Computed values

ordered InTe0.5S0.5 (R3m, No. 160), freestanding sheet, 2-layer slab / rVV10 / energy of cleavage 0.35 J m-2
EuSeO3Cl (Pnma), Cr substituting for Se, 1 in 4 / DFT-PBEsol / cell parameter a 7.509 Å / b-axis lattice constant 7.151 Å / c-axis length 8.838 Å / doped-site bond distance d_avg, averaged over the 3 nearest neighbours 1.634 Å / relative change in volume per atom 4.002 %
Ge2 Pb1 Rb2 Se4 (C2/m, No. 12) / DFT-HSE06 / mass density 5.099 g/cm^3 / nearest-neighbor distance averaged over all atoms 2.784 Å / cell parameter a 17.48 Å / b-axis lattice constant 4.036 Å / c-axis length 8.751 Å / conventional unit-cell parameter β 117.7 °
Cu3 Sb1 Se4 (I-42m, No. 121), sodium-for-copper substitution (Na_Cu) (site 2 of 2), 1 of 12 replaced / HSE03 / DOS within ~0.4 eV of EF 0.084 states/eV per atom
Ge2 O6 Sn1 Zn1 (R3, No. 146), neutral missing tin atom (v_Sn), 40-atom host supercell, chemical potentials taken from the elemental phases / MACE-MPA-0 (machine-learned potential) / energy of formation -3.35 eV
Cu1 Pd1 Sn4 (Fmmm, No. 69), neutral missing palladium atom (v_Pd), 24-atom host supercell, chemical potentials taken from the elemental phases / BEEF-vdW (remark: doubtful: it includes the strain energy of another functional's geometry) / energy of formation 0.94 eV
ordered SnTe0.25Se0.75 (Pm-3m, No. 221) / RPA@r2SCAN / formation energy -0.35 eV per atom
As1 Ba2 (I4/mmm, No. 139), phosphorus-for-arsenic substitution (P_As), 1 of 10 replaced / DFT (LDA) / DOS within ~0.4 eV of EF 0.614 states/eV per atom
Hf4 Mo1 Si4 Ti1 (P4/m, No. 83) / DFT-r2SCAN / DOS within ~0.4 eV of EF 0.479 states/eV per atom / mixing energy relative to Hf5MoSi4 and Ti5MoSi4 in the P4/m structure -17.59 meV/atom
LiScAuAl (F-43m), (110) surface, 4.5 Å film / DFT-r2SCAN / E_surf 1.31 J m-2
thortveitite-type indium digermanate, platinum-for-germanium substitution (Pt_Ge), 1 of 6 replaced / DFT-HSE06 / computed largest gap near EF 2.344 eV / computed ε(lowest unoccupied) − ε(highest occupied) 2.344 eV [measured: undoped In2Ge2O7 (C2/m): band gap = 4.43 eV]
La8As3PSe4 (R-3m) / DFT-HSE06 / DOS within ~0.4 eV of EF 0.343 states/eV per atom